Task: estimate the DFT-r2SCAN result for TcTaSi (P-62m).
Answer: volume per atom 14.6 Å3/atom

Task: estimate the DFT-r2SCAN result for Rb2PuTa2O7 (I4/mmm).
Answer: calculated energy band gap 0.00 eV

Q: What does DFT-r2SCAN give for Ta2WMn (Pmma)?
A: The enthalpy of formation is -0.06 eV/atom.

Q: What does DFT-r2SCAN give for CoFe8Zr3 (R3m)?
A: The net magnetic moment μ is 1.48 μ_B/atom.

Q: What does r²SCAN shifted to the HSE06 gap give for AgAuHF6 (P1)?
A: The long-wavelength index of refraction is 1.77, the optical dielectric constant is 3.14, the refractive index at 589 nm is 1.89, the long-wavelength Δn is 0.282, the birefringence (λ = 589 nm) is 0.393 and the direct optical absorption onset E_onset at 1 μm⁻¹ is 2.70 eV.

Task: estimate the r²SCAN + SOC result for NiCoSe2 (P-4m2).
Answer: magnetocrystalline anisotropy constant -1.89 MJ/m³ and magnetic anisotropy energy (MAE) -0.86 meV per magnetic atom

Task: estimate the r²SCAN+rVV10 result for InScBa2Te5 (Cmc21).
Answer: nearest-neighbour bond length d(In–Te) 2.72 Å, nearest-neighbour bond length d(Sc–Te) 2.84 Å and nearest-neighbour bond length d(Ba–Te) 3.46 Å

Q: What does DFT-r2SCAN give for MgGa2HfO6 (R3)?
A: The nearest-neighbour bond length d(Ga–O) is 1.91 Å, the nearest-neighbour bond length d(Hf–O) is 2.03 Å and the nearest-neighbour bond length d(Mg–O) is 2.06 Å.

Task: estimate the DFT-r2SCAN result for GaZr2C (R3m).
Answer: plasma frequency 3.90 eV, root-mean-square Fermi velocity 5.95 ×10⁵ m/s, product of electrical resistivity ρ and carrier mean free path λ 20.0 ×10⁻¹⁶ Ω m², lowest Drude plasma frequency 1.75 eV, largest principal value of ω_p 4.62 eV and resistivity × MFP along the best axis 14.6 ×10⁻¹⁶ Ω m²

Q: What does r²SCAN+rVV10 give for C14H16AuS6 (P-1)?
A: The bulk modulus B is 14 GPa.

Q: What does r²SCAN+rVV10 give for C11H11ClN4O2 (Cc)?
A: The energy spacing of the two uppermost valence bands is 0.00 eV.

Task: estimate the DFT-r2SCAN result for Ga4RhNiY2 (Amm2).
Answer: per-atom electron population of the occupied Ga(4s) states 1.1, occupied Ga 4s band centre relative to E_F -6.64 eV, per-atom electron population of the occupied Ga(4p) states 2.2 and occupied Ga 4p band centre relative to E_F -2.87 eV

Q: What does DFT-r2SCAN give for Pd7P (Aea2)?
A: The per-atom electron population of the occupied Pd(4d) states is 9.3, the occupied Pd 4d band centre relative to E_F is -2.65 eV, the per-atom electron population of the occupied P(3p) states is 3.2 and the occupied P 3p band centre relative to E_F is -5.63 eV.

Task: estimate the DFT-r2SCAN result for NiCu4Al5 (C2/m).
Answer: bulk modulus B 134 GPa

Task: estimate the DFT-r2SCAN result for antiferroelectric NaCN (Pmmn).
Answer: electron effective mass along a 0.91 m0, electron effective mass along the b axis 3.6 m0 and c-axis electron effective mass 9.7 m0

Q: What does r²SCAN+U+rVV10 give for MnAg2LaCl8 (P-1)?
A: The avg. Bader vol. (Ag) is 20.6 Å^3, the avg. Bader vol. (La) is 21.2 Å^3, the avg. Bader vol. (Mn) is 9.7 Å^3 and the avg. Bader vol. (Cl) is 27.9 Å^3.